Simulation summary

scheelite-type barium tungstate (I41/a), (001) surface, 9.7 Å thin film by HSE06@PBE => calculated lowest direct band-gap energy E_dir 6.275 eV
ordered Hf0.25Zr0.75O2 (Immm), (001) surface, 10.4 Å thin film by hybrid DFT (HSE06) => calculated lowest direct band-gap energy E_dir 4.305 eV
Ga2SeS (P63mc), sheet, 1 layer by HSE06@PBE => calculated lowest direct band-gap energy E_dir 3.200 eV
ordered Hf0.5Zr0.5S2 (C2/m), sheet, number of layers: 1 by vdW-DF-cx => calculated lowest direct band-gap energy E_dir 1.182 eV